DFT results

formula	space group	system	functional	remark	result
TaPtSe₃Te	Cm	under biaxial strain of -3.6% in the (100) plane	rVV10	-	average volume per atom 23.7 Å3/atom
SrNiTeO6	P312	-	r2SCAN+rVV10	-	enthalpy of formation -1.71 eV/atom
Rb2PdOSe	Imm2	+3.6% shear strain between [010] and [001]	HSE06	-	calculated bandgap 2.23 eV
BaSrIn2N2	Imma	-	rev-vdW-DF2	-	enthalpy of formation -0.52 eV/atom
Nb₄N₃	Cmmm	-	PET-OMAD-S (machine-learned potential)	-	VRH shear modulus G 114.1 GPa; E_Hill 301.8 GPa; Poisson's ratio (Voigt–Reuss–Hill average) 0.322; longitudinal wave velocity of the polycrystalline aggregate 7.177 km/s; polycrystalline shear wave velocity 3.677 km/s; Debye temperature (elastic) 541.3 K
zinc-blende ZnSe	F-43m	+1.5% uniaxial strain along [001]	PBEsol	-	lowest Γ-point phonon frequency excluding acoustic modes (imaginary reported as negative) 206.9 cm-1
Cs₃RbLi₂P₂	Pm	-	r2SCAN+SOC	-	enthalpy of formation -0.48 eV/atom
Pb4MgS3Se2	I4mm	-	PBEsol+SOC	doubtful: it includes the strain energy of another functional's geometry	enthalpy of formation -0.61 eV/atom
SrBeSbH	P3m1	-	LAK	-	directional harmonic mean hole mass ⟨1/mh*⟩⁻¹ 0.329 mₑ
SbS₂	C2/m	under biaxial strain of -0.5% in the (001) plane	HSE06+D3(BJ)	-	lowest Γ-point phonon frequency excluding acoustic modes (imaginary reported as negative) 48.02 cm-1
RbAuSeO₂	C2/c	-	PBEsol	-	directional harmonic mean hole mass ⟨1/mh*⟩⁻¹ 2.011 mₑ
KNaZn₃O₄	Cm	-	MACE-MPA-0 (machine-learned potential)	-	lowest Γ-point phonon frequency excluding acoustic modes (imaginary reported as negative) 86.17 cm-1
PtF₃ (platinum trifluoride)	R3̄c	-	HSE12s	doubtful: it relaxed to a cell whose proportions differ from the given one's by over 8%	calculated bandgap 0.00 eV
ErZnAsO	R3̄m	at the lattice parameters of LaZnAsO	PBEsol	-	nearest-neighbor distance averaged over all atoms 2.345 angstrom; average distance from the Er site to its 4 nearest neighbors 2.342 angstrom
Sr₂Ca₂Mg₂AsP₃	Cm	-	SOGGA	-	calculated bandgap 0.80 eV
MgV₂S₂O₄	C2/m	-	PET-OMAD-S (machine-learned potential)	-	polycrystalline shear wave velocity 2.509 km/s; Debye temperature (elastic) 332.4 K
Mg3ZnSe4	Amm2	-	PBEsol	without LO-TO splitting	highest phonon wavenumber at q = 0 (without LO–TO splitting) 309 cm-1
ZrCo₃B	Pm3̄m	-	MACE-MPA-0 (machine-learned potential)	without LO-TO splitting	highest phonon wavenumber at q = 0 (without LO–TO splitting) 634 cm-1
Al2Se5	I4/m	+1% uniaxial strain along [100]	PBEsol	-	ε(0) 19.8
NiPd₂In₃	P3̄m1	-	LDA	-	average volume per atom 16.0 Å3/atom
CaMg₂Ag₄	I4/mmm	-	PBEsol	-	average volume per atom 19.7 Å3/atom
ScInS2	P63/mmc	-	MACE-MPA-0 (machine-learned potential)	-	VRH shear modulus G 23.07 GPa; E_Hill 57.42 GPa; elastic modulus C11 71.88 GPa; elastic modulus C12 22.02 GPa; elastic modulus C13 17.98 GPa; elastic modulus C33 77.71 GPa
YSc₅AlN₇	R3m	-3% strain along the [11̄00] axis, no transverse cell relaxation	r2SCANh	-	calculated minimum direct band gap 1.814 eV; strain-induced change in total energy 14.15 meV per atom; uniaxial stress σ (positive in tension) -13.71 GPa
CdZn2S3	P3m1	-	Stillinger-Weber (force field)	-	average volume per atom 21.4 Å3/atom